First-principles data

According to LDA + Kubo-Greenwood on PBEsol geometries, randomly placed Ir atoms on Cu sites in CuAl2 (I4/mcm) (11.9 per 100 lattice sites, or 36% of the Cu sites, atoms at rest, averaged over directions) has a residual resistivity ρ_0 of 30.9 μΩ·cm and a concentration-normalised residual resistivity of the defects of 2.6 μΩ cm per % of sites.

At the PBEsol + Kubo-Greenwood level, randomly placed B atoms on Al sites in NiAl (Pm-3m) (2.8 per 100 lattice sites, or 6% of the Al sites, atoms at rest, averaged over directions) (remark: many defects may have changed form on relaxing) shows a residual resistivity ρ_0 of 14.4 μΩ·cm and a concentration-normalised residual resistivity of the defects of 5.1 μΩ cm per % of sites.

At the PBEsol + Kubo-Greenwood level, randomly placed Ir atoms on W sites in W (Im-3m) (3.0 per 100 lattice sites, atoms at rest, averaged over directions) shows a residual resistivity ρ_0 of 16.3 μΩ·cm and a concentration-normalised residual resistivity of the defects of 5.4 μΩ cm per % of sites.

At the r2SCAN + Kubo-Greenwood on PBEsol geometries level, Nb randomly substituted for Ir in Ir (No. 225) (2.9 defects per 100 lattice sites, static lattice, directionally averaged) (remark: spin-orbit coupling, which is left out, would probably raise it) shows a residual resistivity ρ_0 of 7.8 μΩ·cm and a concentration-normalised residual resistivity of the defects of 2.7 μΩ cm per % of sites.

At the r2SCAN + Kubo-Greenwood on PBEsol geometries level, Mo randomly substituted for Ta in Ta (No. 229) (3.0 defects per 100 lattice sites, static lattice, directionally averaged) (remark: spin-orbit coupling, which is left out, would probably raise it) shows a residual resistivity ρ_0 of 2.5 μΩ·cm and a concentration-normalised residual resistivity of the defects of 0.83 μΩ cm per % of sites.

According to PBEsol + Kubo-Greenwood, Ni randomly substituted for Mo in Mo (No. 229) (3.0 defects per 100 lattice sites, static lattice, directionally averaged) has a residual resistivity ρ_0 of 19.5 μΩ·cm and a concentration-normalised residual resistivity of the defects of 6.5 μΩ cm per % of sites.

According to LDA + Kubo-Greenwood on PBEsol geometries, a random distribution of silicon vacancies in Ti₅Si₃ (No. 193) (Mott two-current model, 6.2 in every 100 lattice sites, equivalent to 17% of Si sites, spins initialized ferromagnetically, lattice vibrations neglected, direction-averaged) (remark: spin mixing could raise it; may be somewhat high, as the method gives the perfect crystal a resistivity too; the host has few or slow carriers, so it may be off severalfold; relaxed without spin) has a residual resistivity ρ_0 of 140 μΩ·cm and a concentration-normalised residual resistivity of the defects of 22 μΩ cm per % of sites.

At the LDA + Kubo-Greenwood on PBEsol geometries level, randomly placed Co vacancies in Co2Si (Pnma) (3.1 per 100 lattice sites, or 5% of the Co sites, begun with parallel moments, atoms at rest, averaged over directions, two spin channels in parallel) (remark: may be somewhat high, as the method gives the perfect crystal a resistivity too; spin mixing could raise it; unreliable and perhaps mostly an artifact, as the method gives even the perfect crystal a sizable resistivity; the host has few or slow carriers, so it may be off severalfold; functionals differ widely on it; any ferromagnetism of this host is weak, and may not be real) shows a residual resistivity ρ_0 of 111 μΩ·cm and a concentration-normalised residual resistivity of the defects of 36 μΩ cm per % of sites.

According to PBEsol + Kubo-Greenwood, N atoms dispersed at random in the lattice interstices of ZrSi₂ (No. 63) (5.9 defects per 100 lattice sites, static lattice, directionally averaged) (remark: not checked against measurements; the interstitials may not be on their most stable site) has a residual resistivity ρ_0 of 116 μΩ·cm and a concentration-normalised residual resistivity of the defects of 20 μΩ cm per % of sites.

At the r2SCAN + Kubo-Greenwood on PBEsol geometries level, amorphous VSi2 (melt-quenched, begun with parallel moments, atoms at rest, two spin channels in parallel) (remark: the same calculation in PBEsol missed its lab check on glasses; spin mixing could raise it; such Si-rich glasses come out far too low; some moments ended antiparallel, which may not be the lowest order; not fully relaxed; this functional tends to overestimate metals' moments; a learned potential made the glass) shows a residual resistivity ρ_0 of 221 μΩ·cm.

According to PBEsol + Kubo-Greenwood, Ru randomly substituted for Hf in HfN (No. 225) (concentration 6% on the hafnium sublattice, 2.9 per 100 sites overall, frozen ions, orientationally averaged) (remark: over 15% unsure, as the sampled cells differ; many defects may have changed form on relaxing) has a residual resistivity ρ_0 of 38.6 μΩ·cm and a concentration-normalised residual resistivity of the defects of 13 μΩ cm per % of sites.

At the PBEsol + Kubo-Greenwood level, Ru randomly substituted for Al in AlRu (No. 221) (Mott two-current model, 2.8 in every 100 lattice sites, equivalent to 6% of Al sites, spins initialized ferromagnetically, lattice vibrations neglected, direction-averaged) (remark: spin mixing could raise it) shows a residual resistivity ρ_0 of 19.8 μΩ·cm and a concentration-normalised residual resistivity of the defects of 7.0 μΩ cm per % of sites.

According to PBEsol + Kubo-Greenwood, Co randomly substituted for Si in CoSi₂ (No. 225) (Mott two-current model, 2.9 in every 100 lattice sites, equivalent to 4% of Si sites, spins initialized ferromagnetically, lattice vibrations neglected, direction-averaged) (remark: spin mixing could raise it) has a residual resistivity ρ_0 of 72.0 μΩ·cm and a concentration-normalised residual resistivity of the defects of 25 μΩ cm per % of sites.

At the PBEsol + Kubo-Greenwood level, W₇₂N₁₈O₁₀ (amorphous) (liquid-quenched, without atomic vibrations) (remark: the same calculation in r2SCAN missed its lab check on glasses; a learned potential made the glass) shows a residual resistivity ρ_0 of 172 μΩ·cm.

According to r2SCAN + Kubo-Greenwood on PBEsol geometries, Rh randomly substituted for Si in RhSi (No. 62) (concentration 24% on the silicon sublattice, 12.0 per 100 sites overall, frozen ions, orientationally averaged) (remark: the host has few or slow carriers, so it may be off severalfold; the lattice partly rebuilt itself on relaxing; a cell changed shape, which a film might not allow; not fully relaxed) has a residual resistivity ρ_0 of 181 μΩ·cm and a concentration-normalised residual resistivity of the defects of 15 μΩ cm per % of sites.

At the LDA + Kubo-Greenwood on PBEsol geometries level, disorder due to antisite defects in AlSc₂ (No. 194) (S_LRO = 0.76, versus 1 for the ordered crystal and 0 for random site occupancy, static ions, orientational average) (remark: not checked against measurements) shows a residual resistivity ρ_0 of 182 μΩ·cm.

At the PBEsol + Kubo-Greenwood level, Zr randomly substituted for Al in Al (No. 225) (5.8 defects per 100 lattice sites, static lattice, directionally averaged) shows a residual resistivity ρ_0 of 33.9 μΩ·cm and a concentration-normalised residual resistivity of the defects of 5.9 μΩ cm per % of sites.

At the r2SCAN + Kubo-Greenwood on PBEsol geometries level, Ni₅₄Al₃₆N₁₀ (amorphous) (melt-quenched, ferromagnetic initial moments, static lattice, two-current model) (remark: the same calculation in PBEsol missed its lab check on glasses; spin mixing could raise it; this functional tends to overestimate metals' moments; a learned potential made the glass) shows a residual resistivity ρ_0 of 152 μΩ·cm.

At the PBEsol + Kubo-Greenwood level, S randomly substituted for Rh in Rh (No. 225) (2.9 defects per 100 lattice sites, static lattice, directionally averaged) (remark: not fully relaxed) shows a residual resistivity ρ_0 of 12.4 μΩ·cm and a concentration-normalised residual resistivity of the defects of 4.3 μΩ cm per % of sites.

According to PBEsol + Kubo-Greenwood, Ti randomly substituted for Al in TiAl₃ (No. 139) (D022 (TiAl3-type), site fraction 6.2 per 100, equal to 8% of Al sites, ferromagnetic initial guess, no lattice vibrations, isotropic average, both spin channels conducting in parallel) (remark: spin mixing could raise it; relaxed without spin) has a residual resistivity ρ_0 of 139 μΩ·cm and a concentration-normalised residual resistivity of the defects of 22 μΩ cm per % of sites.

According to PBEsol + Kubo-Greenwood, Ru₆₀Si₁₅O₂₅ (amorphous) (liquid-quenched, without atomic vibrations) (remark: the same calculation in r2SCAN missed its lab check on glasses; its elements have begun to separate, so it may depend on the cell's size; not fully relaxed; a learned potential made the glass) has a residual resistivity ρ_0 of 192 μΩ·cm.

According to r2SCAN + Kubo-Greenwood on PBEsol geometries, Zn randomly substituted for Si in TiSi₂ (No. 70) (concentration 4% on the silicon sublattice, 2.9 per 100 sites overall, frozen ions, orientationally averaged) has a residual resistivity ρ_0 of 19.9 μΩ·cm and a concentration-normalised residual resistivity of the defects of 7.0 μΩ cm per % of sites.

According to LDA + Kubo-Greenwood on PBEsol geometries, Pt randomly substituted for Ru in Ru (No. 194) (3.1 defects per 100 lattice sites, static lattice, directionally averaged) has a residual resistivity ρ_0 of 3.2 μΩ·cm and a concentration-normalised residual resistivity of the defects of 1.0 μΩ cm per % of sites.

According to PBEsol + Kubo-Greenwood, Ru₆₅W₃₅ (amorphous) (liquid-quenched, without atomic vibrations) (remark: the same calculation in r2SCAN missed its lab check on glasses; a learned potential made the glass) has a residual resistivity ρ_0 of 113 μΩ·cm.

According to PBEsol + Kubo-Greenwood, amorphous W30Si45N25 (melt-quenched, atoms at rest) (remark: the same calculation in r2SCAN missed its lab check on glasses; the true value may be far higher, owing to localization; glasses richer in Si come out far too low; quenched so fast that a real film may be bonded otherwise; not fully relaxed; a learned potential made the glass) has a residual resistivity ρ_0 of 382 μΩ·cm.